Calculated properties

With DFT-PBEsol, we obtain for rhombohedral perovskite CsGeBr<sub>3</sub> a lattice constant of the cubic crystal in PBEsol of 5.471 Å, a lowest polar frequency in PBEsol of -63 cm⁻¹, negative if imaginary, a depth of the deepest polar well in PBEsol of 11 meV per formula unit, a polarisation at the well's bottom in PBEsol of 16.0 μC/cm² and a polar mode's effective charge in PBEsol of 7.94 e.